DFT results

Ag2CdGeO4 (I-4), (301) face
functional: r²SCAN
surface formation energy: 0.66 J/m2

Cs2PbGe (I-4c2)
functional: r²SCAN
formation energy from the elements: -0.34 eV/atom

Sc4Te4Se (C2/m)
functional: the Boltzmann equation for a metal (r2SCAN, scaled by Ziman's formula, with PBEsol's spin-orbit correction)
phonon-limited electrical resistivity at 77 K from the Ziman formula: 11.53 μΩ-cm

Sc3ZnAl7Ge (Pmmm)
functional: r²SCAN
formation energy from the elements: -0.46 eV/atom

YCo2B2 (I4/mmm)
functional: PBEsol
bulk elastic modulus: 155 GPa

MnNi2Ge3 (Pnma)
functional: r²SCAN
mass density: 7.70 g/cc
decomposition energy ΔEd (compound minus competing phases): 55 meV atom⁻¹
cohesive energy: 4.23 eV/atom
total density of states (TDOS) at EF: 0.33 per eV per atom

oxygen difluoride (Imm2), (110) face
functional: r2SCAN+rVV10
surface formation energy: 0.08 J/m2

RbNaMgSb (P4/nmm)
functional: r²SCAN
formation energy from the elements: -0.52 eV/atom

Co3Ge (Pm-3m)
functional: r²SCAN
cell volume per atom: 11.6 Å³/atom

HgBe3Te4 (C2)
functional: HSEsol
ion-clamped dielectric constant: 7.81
frequency of the lowest Γ-point optical mode: 43 cm^-1
highest zone-centre vibrational frequency including the LO shift: 507 cm^-1

GeSiO4 (Cmmm), temperature: 300
functional: Boltzmann equation in the hybrid HSE06
orientationally averaged κph at room temperature from the BTE with HSE06 force constants: 54.56 W/m-K
κL along the lowest-κL direction (HSE06, 300 K): 42.8 W/m-K
ratio of maximum to minimum directional lattice thermal conductivity at room temperature from the Boltzmann transport equation with HSE06: 1.64
mean relative phonon linewidth at room temperature (BTE, HSE06): 0.69 %
proportion of lattice thermal conductivity due to interband phonon tunnelling at room temperature (Boltzmann transport, HSE06): 0.62 %

Li3Y3W2O12 (Ia-3d)
functional: r²SCAN
mass density: 6.21 g/cc
decomposition energy ΔEd (compound minus competing phases): 10 meV atom⁻¹
cohesive energy: 6.36 eV/atom

potassium pentavanadate (P31m)
functional: r²SCAN
modulus of rigidity (G): 21 GPa
Young's modulus E: 54 GPa

Ag2Zn2Fe(PO4)3 (Cc)
functional: r2SCAN+U
formation energy from the elements: -1.98 eV/atom

C15 TaV2 (Fd-3m), (311) face
functional: r2SCAN+rVV10
workfunction: 4.15 eV

Mg8GeSb (P4mm)
functional: vdW-DF-cx
calculated band gap: 0.00 eV

MgSnTe2 (R-3m)
functional: a learned potential, harmonic, on a structure that the potential relaxed and DFT didn't
frequency of the softest zone-centre optic mode with a machine-learning interatomic potential (negative when imaginary): 57 cm^-1
ω_max(Γ) (MLIP, no LO-TO splitting): 196 cm^-1
lowest vibrational wavenumber among modes that double the unit cell (machine-learned force field, negative when imaginary): 37 cm^-1
frequency of the most unstable phonon mode with a machine-learned interatomic potential (negative, or 0 if all modes are stable): 0 cm^-1
maximum phonon frequency (machine-learning potential): 234 cm^-1
average phonon frequency from a machine-learning interatomic potential: 104 cm^-1

Pd8SiS (P-4), wavelength: 633, thickness: 10
functional: PBEsol
color coordinate b*: 5
CIELAB chroma: 6
total solar absorptance of a smooth, flat surface: 39 %
visible light transmittance of a film 10 nm thick: 28 %
width of the photon-energy interval showing hyperbolic behaviour: 0.00 eV
reflectance contrast between polarisations at 633 nm: 1 points

HgAl2Sb2Te (Imm2)
functional: r²SCAN
formation energy from the elements: -0.26 eV/atom

PtSbAs (P213), temperature: 900, bands: hse06, carriers: holes, doping: 19
functional: r2SCAN's bands fitted to HSE06's (with spin-orbit coupling)
input bandgap (HSE06+SOC): 0.36 eV

NiAs2O4 (P42/mbc), (100) surface
functional: r2SCAN+U
surface formation energy: 0.47 J/m2

Zr2MoN2 (P4/nmm), (001) face
functional: r²SCAN
surface formation energy: 1.51 J/m2

SrYAlTiO6 (R3)
functional: at 0 K, r2SCAN
largest component of the clamped Pockels tensor: 8.61 pm/V
n³r^S in the optimum orientation: 79.8 pm/V
largest clamped electro-optic figure of merit n³r/ε with ε along the field: 2.65 pm/V

Au2Bi3 (P63/mmc)
functional: r2SCAN+rVV10
transport spin polarisation Pt (negative for minority spin): 0.00 %
Fermi velocity (RMS average): 10.22 10⁵ m/s
smallest unscreened plasma frequency for any polarisation direction: 5.28 eV
ρλ product: 15.1 10⁻¹⁶ Ω m²
ρλ along the best axis: 10.5 10⁻¹⁶ Ω m²
worst-axis ρλ product: 19.3 10⁻¹⁶ Ω m²